* SnScCsSe4 [Pm]: r²SCAN+rVV10 volume 32.4 Å³/atom